| compound | symmetry | system | method | remark | result |
|---|---|---|---|---|---|
| CaPtIn | Pnma | (210) surface, ending in Pt over Ca | DFT (r2SCAN) | - | tensile surface stress averaged over directions 1.0 N/m |
| K₃FeO₄ (potassium ferrate(V)) | Pnma | (001) surface plane, K₂O termination above O | r2SCAN+U | - | calculated gap at face 0.54 eV |
| GeO₂ (germanium oxide) | P4₂/mnm | Cᵢ migration, rutile, +2 charge state | hybrid DFT (HSE06) | - | migration barrier (in all three dimensions) 3.30 eV |
| monoclinic hafnium dioxide | - | silicon–silicon defect pair (Si_Hf–Si_Hf) | hybrid DFT (HSE06) | some electrons of Si_Hf–Si_Hf(-4) may be the host's own; Si_Hf–Si_Hf(-4) may not be converged; some electrons of Si_Hf(-2) may be the host's own | binding energy (positive if they attract) (Si_Hf(-2) + Si_Hf(-2) → Si_Hf–Si_Hf(-4)) -0.37 eV |
| wurtzite AlN | P63mc | O on N's site next to Ti on Al's site | hybrid DFT (HSE06) | at or just beyond a band edge in HSE06 | transition level above valence band (-1/-2) 5.62 eV; transition level below conduction band (-1/-2) -0.02 eV |
| As₂Se₃ (arsenic(III) selenide) | Pnma | (201) surface plane, Se termination above As₃Se₃ | r2SCAN+rVV10 | - | outer atoms move out from slab middle (Se) -0.15 Å |
| Ca₂O₁₆Ti₇(02-21) surface | R-3 | O termination above 3 O and Ti | DFT (r2SCAN) | - | outer atoms move out from slab middle (O) -0.14 Å |
| CaPbF₆ (calcium hexafluoroplumbate(IV)) | Fm-3m | lithium at the calcium position (Li_Ca) | hybrid DFT (HSE06) | - | transition level above valence band (+1/-1) 1.74 eV; transition level below conduction band (+1/-1) 4.25 eV |